Computed values

* Ti$_2$GeSi in No. 123: WC density of states within about 0.2 eV of the Fermi level 0.613 states/eV per atom, mean Fermi velocity 3.780 10⁵ m/s